scandium indium gallium oxide ScInGa2O6 [#146], under biaxial strain of +2.4% in the (0001) plane
functional: GGA-PBEsol
strain normal to the (0001) plane: -2.073 %

MnGeO3 [#161], under biaxial strain of -3.6% in the (0001) plane
functional: GGA-PBE
strain normal to the (0001) plane: 3.398 %

Ta-V-W compound Ta3V8W [#160], under biaxial strain of +1.2% in the (0001) plane
functional: GGA-PBE
strain normal to the (0001) plane: -1.407 %

TaNbN2 [P-6m2], -2.4% biaxial strain in the (0001) plane
functional: GGA-PBEsol
strain normal to the (0001) plane: 0.951 %

trigonal Se [P3221], -1.6% biaxial strain in the (0001) plane
functional: PBE+D3(BJ)
strain normal to the (0001) plane: 0.904 %

Nb-Mo compound NbMo2 [#164], under biaxial strain of +2.4% in the (0001) plane
functional: r2SCAN meta-GGA
strain normal to the (0001) plane: -2.522 %

indium gallium phosphide In2GaP3 [#156], under biaxial strain of +1% in the (0001) plane
functional: GGA-PBEsol
strain normal to the (0001) plane: -0.551 %

SnSSe [#186], under biaxial strain of -0.8% in the (0001) plane
functional: PBE+D3(BJ)
strain normal to the (0001) plane: 0.718 %

Bi3SbTe6 [#160], under biaxial strain of -0.5% in the (0001) plane
functional: r2SCAN+D3(BJ)
strain normal to the (0001) plane: 0.568 %

Au-Cu-Sn compound AuCuSn2 [#164], under biaxial strain of +1.5% in the (0001) plane
functional: GGA-PBEsol
strain normal to the (0001) plane: -0.918 %

GaAlN2 [P3m1], +2.4% biaxial strain in the (0001) plane
functional: GGA-PBE
strain normal to the (0001) plane: -1.165 %

W3NbS8 [P-6m2], +3% biaxial strain in the (0001) plane
functional: PBE+D3(BJ)
strain normal to the (0001) plane: -0.795 %

indium gallium zinc oxide InGaZnO4 [#160], under biaxial strain of -0.75% in the (0001) plane
functional: GGA-PBE
strain normal to the (0001) plane: 0.702 %

K3Sb2Cl9 [#150], under biaxial strain of +1.5% in the (0001) plane
functional: r2SCAN meta-GGA
strain normal to the (0001) plane: -0.999 %

wurtzite ZnTe, under biaxial strain of +0.8% in the (0001) plane
functional: GGA-PBE
strain normal to the (0001) plane: -0.395 %

ordered Sn0.125Ge0.875 [#156], under biaxial strain of -1.5% in the (0001) plane
functional: GGA-PBEsol
strain normal to the (0001) plane: 0.668 %

In4P2AsSb [#160], under biaxial strain of -0.8% in the (0001) plane
functional: GGA-PBE
strain normal to the (0001) plane: 0.455 %

magnesium cadmium zinc sulfide MgCdZnS3 [#156], under biaxial strain of +2.4% in the (0001) plane
functional: GGA-PBE
strain normal to the (0001) plane: -1.695 %

Zn3S2Se [#156], under biaxial strain of +2.4% in the (0001) plane
functional: GGA-PBEsol
strain normal to the (0001) plane: -1.511 %

barium hafnium nitride BaHfN2 [#160], under biaxial strain of +2.4% in the (0001) plane
functional: GGA-PBEsol
strain normal to the (0001) plane: -1.284 %

indium aluminum zinc oxide InAlZnO4 [#160], under biaxial strain of -1% in the (0001) plane
functional: GGA-PBE
strain normal to the (0001) plane: 0.852 %

strontium copper arsenide SrCu2As2 [#164], under biaxial strain of +2.4% in the (0001) plane
functional: r2SCAN meta-GGA
strain normal to the (0001) plane: -3.274 %

Ge2Sb4Se3Te5 [#160], under biaxial strain of +1.5% in the (0001) plane
functional: rev-vdW-DF2
strain normal to the (0001) plane: -1.636 %

gallium indium nitride Ga5InN6 [#156], under biaxial strain of +1% in the (0001) plane
functional: r2SCAN meta-GGA
strain normal to the (0001) plane: -0.501 %

W2Mo2S5Se3 [P3m1], -3% biaxial strain in the (0001) plane
functional: PBE+D3(BJ)
strain normal to the (0001) plane: 1.090 %

Zr2CN [#166], under biaxial strain of +0.5% in the (0001) plane
functional: GGA-PBEsol
strain normal to the (0001) plane: -0.320 %

δ-MoN [P63mc], -2% biaxial strain in the (0001) plane
functional: GGA-PBE
strain normal to the (0001) plane: 1.218 %

CdHgSeTe [#156], under biaxial strain of -3% in the (0001) plane
functional: r2SCAN meta-GGA
strain normal to the (0001) plane: 2.493 %

lead tin arsenide PbSnAs2 [#160], under biaxial strain of +1.6% in the (0001) plane
functional: PBE+D3(BJ)
strain normal to the (0001) plane: -1.178 %

lanthanum bismuth iron oxide LaBiFe2O6 [#155], under biaxial strain of -1.6% in the (0001) plane
functional: GGA-PBEsol
strain normal to the (0001) plane: 1.457 %

CoNiCu2 [P3m1], -2% biaxial strain in the (0001) plane
functional: GGA-PBE
strain normal to the (0001) plane: 1.274 %

Li16TaNbP8O [#146], under biaxial strain of +1% in the (0001) plane
functional: GGA-PBEsol
strain normal to the (0001) plane: -0.630 %